{"compound": "(0 1 0) Ge2N2O surface", "space_group": "Cmc21", "system": "film thickness 8.8 Å", "method": "DFT (PBE)", "surface energy σ [J/m²]": 1.44}
{"compound": "Mo2GeSi3", "space_group": "Amm2", "system": "(010) surface, 6.8 Å film", "method": "PET-OMAD-S (machine-learned potential)", "surface energy σ [J/m²]": 2.04}
{"compound": "(1 1 0) chalcopyrite As2CdSi surface", "system": "film thickness 4.2 Å", "method": "PET-OMAD-S (machine-learned potential)", "surface energy σ [J/m²]": 0.54}
{"compound": "Ta-W-Mo compound TaWMo", "space_group": "P3m1", "system": "(11-20) facet, film thickness 11.3 Å", "method": "MACE-MPA-0 (machine-learned potential)", "surface energy σ [J/m²]": 3.01}
{"compound": "TiMoN2", "space_group": "P-6m2", "system": "(11-20) surface, 4.3 Å film", "method": "DFT (PBE)", "remark": "doubtful: it includes the strain energy of another functional's geometry", "surface energy σ [J/m²]": 2.32}
{"compound": "(1 1 0) zinc blende CdTe surface", "space_group": "F-43m", "system": "film thickness 4.7 Å", "method": "LAK", "remark": "doubtful: it includes the strain energy of another functional's geometry", "surface energy σ [J/m²]": 0.24}
{"compound": "Ag-Al compound AgAl", "space_group": "P-6m2", "system": "(11-20) facet, film thickness 10.2 Å", "method": "EAM (force field)", "surface energy σ [J/m²]": 1.12}
{"compound": "(1 1 1) fcc Pd surface", "system": "film thickness 4.5 Å", "method": "r²SCAN+SOC", "remark": "doubtful: it includes the strain energy of another functional's geometry", "surface energy σ [J/m²]": 1.54, "expt.": "Pd (fcc, Fm-3m): mean surface energy = 2.1 J/m²"}
{"compound": "(0 0 1) B31 NiSi surface", "system": "film thickness 8.2 Å", "method": "DFT-LDA", "surface energy σ [J/m²]": 2.21}
{"compound": "(11-20) GaInNSb surface", "space_group": "R3m", "system": "film thickness 7.8 Å", "method": "DFT (PBEsol)", "surface energy σ [J/m²]": 0.35}
{"compound": "zirconium tantalum carbide ZrTa2C3", "space_group": "I4/mmm", "system": "(0 0 1) facet, film thickness 6.8 Å", "method": "DFT-LDA", "remark": "doubtful: it includes the strain energy of another functional's geometry", "surface energy σ [J/m²]": 2.17}
{"compound": "indium gallium antimonide In2GaSb3", "space_group": "I-4m2", "system": "(1 0 0) facet, film thickness 9.0 Å", "method": "PBEsol+D3(BJ)", "remark": "doubtful: it includes the strain energy of another functional's geometry", "surface energy σ [J/m²]": 0.70}